Formula  Space group  Case  Functional  Remark  Result  observed
As4 Mg1 O8  P-1  -  hybrid DFT (HSE06)  -  onset of strong absorption (10 per μm) 4.014 eV; reflectance at 589 nm 10.28 %; refractive index at 589 nm 1.944; extinction coefficient at 589 nm 0.000; refractive index at 193 nm 2.145; extinction coefficient at 193 nm 0.525  -
ordered Ge0.5Sn0.5S0.25Te0.75  P4mm  -  DFT (r2SCAN)  -  onset of strong absorption (10 per μm) 0.823 eV; reflectance at 589 nm 64.35 %; refractive index at 589 nm 3.796; refractive index at 193 nm 1.192; extinction coefficient at 193 nm 1.883  -
YSc3InN5  Imm2  -  DFT (PBEsol)  -  onset of strong absorption (10 per μm) 1.741 eV; reflectance at 589 nm 35.43 %; refractive index at 589 nm 3.720; extinction coefficient at 589 nm 0.877; refractive index at 193 nm 2.505; extinction coefficient at 193 nm 1.966  -
ilmenite-type MgSiO3  -  biaxially strained by -3% in the (11-20) plane  hybrid DFT (HSE06)  -  onset of strong absorption (10 per μm) 9.447 eV; reflectance at 589 nm 6.103 %; refractive index at 589 nm 1.656; extinction coefficient at 589 nm 0.000; refractive index at 193 nm 1.759; extinction coefficient at 193 nm 0.000  unstrained MgSiO3 (clinoenstatite): refractive index = 1.654 (at 589 nm, single listed index)
Al1 O6 Sc3  R3  -  DFT (PBEsol)  -  onset of strong absorption (10 per μm) 4.540 eV; reflectance at 589 nm 14.45 %; refractive index at 589 nm 2.226; extinction coefficient at 589 nm 0.000; refractive index at 193 nm 2.374; extinction coefficient at 193 nm 1.035  -
Ca2 Se2 Te1  I4/mmm  using the Ba2TeSe2 cell parameters  DFT (PBEsol)  -  onset of strong absorption (10 per μm) 2.170 eV; reflectance at 589 nm 34.58 %; refractive index at 589 nm 3.816; extinction coefficient at 589 nm 0.371; refractive index at 193 nm 1.145; extinction coefficient at 193 nm 1.684  -
Al4 As2 N1 P1  P-4m2  -  DFT (r2SCAN)  -  onset of strong absorption (10 per μm) 2.887 eV; reflectance at 589 nm 27.67 %; refractive index at 589 nm 3.209; extinction coefficient at 589 nm 0.174; refractive index at 193 nm 2.089; extinction coefficient at 193 nm 2.791  -
Cd5 Hg1 S1 Se5  P3m1  -  PBE0  -  onset of strong absorption (10 per μm) 3.031 eV; reflectance at 589 nm 22.07 %; refractive index at 589 nm 2.747; extinction coefficient at 589 nm 0.242; refractive index at 193 nm 2.223; extinction coefficient at 193 nm 1.408  -
Bi1 In1 S3 Sb2 Te3  Pm  -  HSE06+D3(BJ)  doubtful  onset of strong absorption (10 per μm) 1.435 eV  -
Cr1 Mg3 O6  R3  -  DD-r²SCANH  -  onset of strong absorption (10 per μm) 1.856 eV; reflectance at 589 nm 37.62 %; refractive index at 589 nm 3.337; extinction coefficient at 589 nm 1.609; refractive index at 193 nm 1.368; extinction coefficient at 193 nm 1.726  -
F6 I1 Na1  R-3m  -  DFT (PBEsol)  -  onset of strong absorption (10 per μm) 3.767 eV; reflectance at 589 nm 7.678 %; refractive index at 589 nm 1.767; extinction coefficient at 589 nm 0.000; refractive index at 193 nm 1.771; extinction coefficient at 193 nm 0.812  -
C3 Mg2  Pnnm  at a pressure of 12 GPa  B3LYP  -  onset of strong absorption (10 per μm) 4.402 eV; reflectance at 589 nm 16.90 %; refractive index at 589 nm 2.396; extinction coefficient at 589 nm 0.000; refractive index at 193 nm 1.953; extinction coefficient at 193 nm 1.741  -
Mg1 Nb2 O5  Cmcm  -  DFT (PBEsol)  -  onset of strong absorption (10 per μm) 0.596 eV; reflectance at 589 nm 20.47 %; refractive index at 589 nm 2.356; extinction coefficient at 589 nm 0.766; refractive index at 193 nm 2.097; extinction coefficient at 193 nm 1.056  -
Kr  R-3m  -  GW (G0W0@HSE06)  -  onset of strong absorption (10 per μm) 12.06 eV; reflectance at 589 nm 2.377 %; refractive index at 589 nm 1.365; extinction coefficient at 589 nm 0.000; refractive index at 193 nm 1.410; extinction coefficient at 193 nm 0.000  Kr (solid, Fm-3m): refractive index = 1.346 (at 546.1 nm, solid at the triple point)
Al2 S2 Se1 Te1 Zn1  P1  using the ZnGa2S2TeSe cell parameters  hybrid DFT (HSE06)  -  onset of strong absorption (10 per μm) 3.997 eV; reflectance at 589 nm 17.52 %; refractive index at 589 nm 2.440; extinction coefficient at 589 nm 0.000; refractive index at 193 nm 2.748; extinction coefficient at 193 nm 1.749  -
Mo1 Se2  P-6m2  at a pressure of 0.5 GPa  DD-RSH-CAM  -  onset of strong absorption (10 per μm) 2.143 eV; reflectance at 589 nm 39.00 %; refractive index at 589 nm 4.291; extinction coefficient at 589 nm 0.380; refractive index at 193 nm 1.843; extinction coefficient at 193 nm 2.446  Mo1 Se2 (2H, P63/mmc) at ambient pressure: refractive index = 4.8 (at 630 nm, Kramers-Kronig reflectivity)
Mg1 O8 Sb4  P-1  using the MgBi4O8 cell parameters  r²SCANh  -  onset of strong absorption (10 per μm) 3.153 eV; reflectance at 589 nm 17.54 %; refractive index at 589 nm 2.442; extinction coefficient at 589 nm 0.000; refractive index at 193 nm 2.099; extinction coefficient at 193 nm 1.349  -
Li3AsO4  P-43n  +3% biaxial strain in the (001) plane, other dimensions held  LAK  -  onset of strong absorption (10 per μm) 5.786 eV; reflectance at 589 nm 6.581 %; refractive index at 589 nm 1.690; extinction coefficient at 589 nm 0.000; refractive index at 193 nm 2.031; extinction coefficient at 193 nm 0.272  -
palmierite-type Ba3V2O8  -  +1% [1-100] uniaxial strain, lateral dimensions fixed  hybrid DFT (HSE06)  -  onset of strong absorption (10 per μm) 5.507 eV; reflectance at 589 nm 10.90 %; refractive index at 589 nm 1.986; extinction coefficient at 589 nm 0.000; refractive index at 193 nm 2.113; extinction coefficient at 193 nm 0.487  -
Ca1 Sn2 Te3  P-3m1  -  optB86b-vdW  -  onset of strong absorption (10 per μm) 1.438 eV; reflectance at 589 nm 57.92 %; refractive index at 589 nm 5.763; extinction coefficient at 589 nm 3.009; refractive index at 193 nm 1.064; extinction coefficient at 193 nm 1.488  -
Au1 Cs5 O2 Te1  P4/mmm  +1.5% [001] uniaxial strain, lateral dimensions fixed  DFT (r2SCAN)  -  onset of strong absorption (10 per μm) 2.725 eV; reflectance at 589 nm 12.69 %; refractive index at 589 nm 2.107; extinction coefficient at 589 nm 0.021; refractive index at 193 nm 1.433; extinction coefficient at 193 nm 0.926  -
Hf2 O8 Pb2 Zr1  C2/m  at a pressure of 10 GPa  hybrid DFT (HSE06)  -  onset of strong absorption (10 per μm) 4.967 eV; reflectance at 589 nm 13.46 %; refractive index at 589 nm 2.159; extinction coefficient at 589 nm 0.000; refractive index at 193 nm 2.753; extinction coefficient at 193 nm 0.740  -
O  P42/mnm  at a pressure of 4 GPa  HSE06+D3  -  onset of strong absorption (10 per μm) 7.870 eV; reflectance at 589 nm 3.071 %; refractive index at 589 nm 1.425; extinction coefficient at 589 nm 0.000; refractive index at 193 nm 1.576; extinction coefficient at 193 nm 0.000  O2 (solid) at ambient pressure: refractive index = 1.25 (4 K)
Ca1 O5 Pb2  P-1  -  DFT (PBEsol)  -  onset of strong absorption (10 per μm) 1.803 eV; reflectance at 589 nm 21.37 %; refractive index at 589 nm 2.561; extinction coefficient at 589 nm 0.589; refractive index at 193 nm 2.274; extinction coefficient at 193 nm 0.796  -